DFT results

1. Hf$_{3}$Rh in Fm$\bar{3}$m, on the lattice of Nb3Rh: r2SCAN lowest q = 0 optical phonon frequency ν$_{opt}$ (minus sign if imaginary) 139.6 cm^-1, electron-phonon coupling constant λ 0.854, conduction-electron mean free path at 300 K 2.847 nm
2. CaPtIn$_{5}$ in P4/mmm: PET-OMat-S (machine-learned potential) ΔH$_{f}$ -0.4 eV per atom
3. AuF$_{2}$ in Cmce, -1% uniaxial strain along [001]: HISS calculated band gap 0.0 eV
4. HgCdSe$_{2}$ in Cm, at 4 GPa: PBEsol calculated band gap 0.0 eV
5. Pd$_{2}$Si$_{3}$ in P6$_{3}$/mmc, -1.2% uniaxial strain along [0001]: PBEsol (remark: without LO-TO splitting) highest Γ-point phonon frequency 330 cm^-1
6. Cd4SSeTe2 in R3m, -1% biaxial strain in the (0001) plane: LDA energy difference ΔE with respect to the unstrained lattice 1.565 meV/atom, mean in-plane stress (negative in compression) -0.855 GPa
7. SnGe$_{5}$ in P3m1: r2SCAN lowest q = 0 optical phonon frequency ν$_{opt}$ (minus sign if imaginary) 49.05 cm^-1, lattice thermal conductivity (κ$_{xx}$ + κ$_{yy}$ + κ$_{zz}$)/3 at 300 K 28.39 W/m·K, lattice thermal conductivity κ$_{⊥}$ (normal to c) at 300 K 30.73 W/m·K, κ$_{L}$ along the c axis at 300 K 23.71 W/m·K, lattice thermal conductivity (κ$_{xx}$ + κ$_{yy}$ + κ$_{zz}$)/3 at 300 K with one isotope per element 31.58 W/m·K
8. AlPS$_{4}$ in I$\bar{4}$, -1% biaxial strain in the (001) plane: M11 calculated minimum direct band gap 8.621 eV